DFT results

r²SCAN gives Li₄P₂O₇ [C2/c, #15] an average Bader charge of Li of 0.91 e, an average Bader charge of P of 3.88 e and an average Bader charge of O of -1.63 e.